- TiN(100) (clean surface), Br atom (bonded to Ti, and to Ti of the surface; one of 4 alike) of intact adsorbed TiBr4, adsorption density 0.86 nm⁻²: r2SCAN on r2SCAN+rVV10 geometries ground-state QTAIM charge of Br -0.64 e, final-state partial charge on Br from Bader analysis, including the charge of the core hole -0.03 e, extra electrons in the adsorbate's Bader volumes with the core hole relative to the ground state (overestimate of charge transfer) 0.64
- bare monoclinic ZrO2(-111), Br atom (in Br3Si; bonded to Si, and to Zr of the surface) of reacted SiBr4 (split into Br3Si (on O and Zr) and Br (on Zr)), coverage 0.75 per nm²: r2SCAN on r2SCAN+rVV10 geometries (remark: other products may be lower) ground-state QTAIM charge of Br -0.66 e, final-state partial charge on Br from Bader analysis, including the charge of the core hole 0.06 e, extra electrons in the adsorbate's Bader volumes with the core hole relative to the ground state (overestimate of charge transfer) 0.15